Calculated properties

rev-vdW-DF2 with HSE06 band edges run on ZnMgSe2 (P-4m2), Sb dopant on a Se site, ordered alloy, chemical potentials referenced to the elemental phases (remark: not checked against measurements) finished: formation energy for EF in the middle of the band gap = 3.04 eV, most stable charge state with the Fermi level at midgap = 0.00 e
r²SCAN run on glassy InGaZnO4, Zn atom (neighbours O at 1.99, 2.03, 2.06 and 2.08 Å; H at 1.73 Å; nearest metal In at 2.93 Å; 1.73 Å from the defect) at an O vacancy with one H 2.7 Å away (charge -1; as H on metal; the missing O was bonded to 1 In and 2 Zn; the metals nearest to the vacant site are Zn at 1.2 Å, Zn at 1.8 Å, In at 2.3 Å, Ga at 2.9 Å and Ga at 2.9 Å) (remark: not checked against measurements; a learned potential made the glass; metals trap two of the electrons, and in HSE06 such forms are almost never as stable as charge +1; without the cell's charged background, about 0.2 eV higher per unit of positive charge; with the core hole its sign may differ) finished: initial-state Zn 1s binding energy relative to the average for zinc in the defect-free film = 0.13 eV, Zn 1s BE shift (initial state only, same atom, defective minus pristine) = 0.02 eV
rev-vdW-DF2 run on bare GeO2(110) in the rutile structure, ordered monolayer of the sulfonic acid C10H5F17O3S (R-SO3H → RSO3* + H*, R = 1H,1H,2H,2H-perfluorodecyl, H* on a surface anion), grafting density 2.8 molecules/nm², 1 per simulation cell (remark: this kind of calculation missed its lab check; sensitive to the slab's thickness) finished: film thickness from the topmost atom of the uncoated substrate to the topmost atom of the monolayer, ignoring hydrogen = 11.8 Å
r²SCAN run on zinc-blende GaP (F-43m), Si-Te pair (Si_Ga–Te_P), lowest formation energy configuration for each q (remark: the pair may not be bound; not checked against measurements) finished: lowest diagonal component of the elastic dipole tensor in its principal axes, for charge state +2 and a Fermi level at the valence band edge (positive if it swells the crystal) = 8.2 eV, P2 (principal elastic dipole components ordered P1 ≤ P2 ≤ P3, positive = expansive), q = +2, EF = E_VBM = 8.2 eV, most positive principal value of the elastic dipole tensor for charge state +2, Fermi level pinned at the VBM (positive for an expansive defect) = 9.4 eV
ωB97M-V/C-PCM//B3LYP-D4 run on SiF3–OSi(OH)3 + H3O⁺(aq) (Si–O acid hydrolysis, SiO2 cluster model), no added explicit water, 1 mol L⁻¹ etchant, associative reaction path (remark: this method missed its lab check; with so few waters the barrier may be far off) finished: largest free energy barrier at 25 °C measured from the reactants or any preceding minimum = 89.9 kJ/mol, decadic logarithm of the Eyring–Polanyi rate per bond in s⁻¹ at 25 °C with etchant at 1 mol dm⁻³ = -3.0
LC-ωPBE-D3(BJ)/SMD//B3LYP-D4 run on aqueous oxidation of the Si-Si bond of SiF3-SiH2BH3⁻ (a cluster model of boron-doped silicon) by HO2⁻, 3 more waters included explicitly, 1 mol dm⁻³ etchant, oxidation proceeds stepwise (remark: this method missed its lab check; the change with temperature is unreliable; continuum solvation is poor at so high a charge) finished: decadic logarithm of the Eyring–Polanyi rate per bond in s⁻¹ at 80 °C with etchant at 1 mol dm⁻³ = 4.4
r²SCAN run on InAs (F-43m), (111) surface, 21.2 Å slab, with a stepped cut in a cell of 8.64 × 8.64 Å at 60°, on one of the slab's two faces, for the As atom 1.36 Å below the outermost atom (remark: may depend on the slab's thickness) finished: Bader charge = -0.81 e, nearest As–In separation = 2.683 Å
BEEF-vdW on rev-vdW-DF2 geometries run on theta-TaN(0001) terminated by Ta, ordered monolayer of the phosphonic acid C12H27O3P (R-PO(OH)2 → RPO3H* + ½ H2, R = dodecyl), grafting density 4.48 molecules/nm², 1 per simulation cell (remark: not checked against measurements) finished: bare-surface work function Φ0 = 5.26 eV
HSE run on As substituting for Si at the Σ9 (221)[1-10] symmetric tilt grain boundary in diamond-cubic Si, charge 0, one solute atom per 1.33 nm² (remark: not checked against measurements; a carrier is delocalized, so it depends on the cell's size) finished: segregation energy at the most stable site, relative to a substitutional site in bulk Si (negative = favorable segregation) = -0.21 eV
PBEsol on r2SCAN+rVV10 geometries run on metal-ferroelectric-metal stack of (001)-oriented P4mm PbZr0.5Ti0.5O3 and Al(001) electrodes at zero bias, 16 cation planes thick, ending in (Zr,Ti)O2 below and PbO above, ordered alloy, fcc Al strained to fit the film, abrupt single-domain model (remark: not checked against measurements; an electrode reconstructed) finished: areal energy difference ΔE/A (polarised up minus polarised down) = -0.97 J m⁻²
r2SCAN+rVV10 run on clean (110) surface of GaAs following HCl adsorption to a coverage of 4.4 molecules/nm², removal of one surface atom as GaCl3(g), 1.35 nm² surface cell (remark: not checked against measurements; an upper bound) finished: lowest removal energy found among the sites, with any ligands supplied by the surface = 3.75 eV
harmonic transition-state theory on r2SCAN+rVV10//rev-vdW-DF2 run on (CH3)3CN elimination from Mo((CH3)3CN)2(N(CH3)2)2* to Mo((CH3)3CN)(N(CH3)2)2* + (CH3)3CN* on Mo(110) with a CO precoverage of 4.6 per nm², surface cell area 1.75 nm² (remark: the same calculation in rev-vdW-DF2 missed its lab check on clean surfaces' barriers; any barrier to entering the layer is left out; may be too fast, as any rise to the separated fragments isn't counted) finished: base-10 logarithm of the reaction probability per incident gas molecule at 300 °C, if not blocked by the layer = 0.0